DFT results

hybrid DFT (HSE06) gives orthorhombic Sc2CrAuC in Cmmm (parallel spin alignment) a density of states within about 0.4 eV of the Fermi level of 0.340 states/eV per atom, a spin polarisation near the Fermi level of -8.08 % and a largest spin moment on one atom of 2.354 μB. r2SCAN+rVV10 gives C$_{14}$H$_{24}$N$_{2}$NiO$_{15}$P$_{4}$ in #15 (at a pressure of 1.5 GPa) a lattice constant a of 18.50 Å, a lattice constant b of 17.19 Å, a lattice constant c of 6.969 Å, a density of 2.057 g/cm³, a mean distance to the nearest neighbour of 1.170 Å and a shortest distance from N to its first shell of neighbours of 1.330 Å. DFT (r2SCAN) gives HgMn$_{4}$O$_{5}$ in #87 (ISPIN = 1) a volume of 9.6 Å³/atom. optB88-vdW predicts that PdAuSc in #123 has a formation energy of -0.87 eV/atom.